{"formula": "trigonal W2S3Se", "sg": "P3m1", "case": "neutral V(W) (next to 3 S and 3 Se), 24-atom supercell", "xc": "PBE+D3(BJ)", "remark": "doubtful: the moment doesn't fit the electron count, so bands are partly filled on this k-mesh", "theoretical E_gap (HOMO-LUMO) [eV]": 0.000}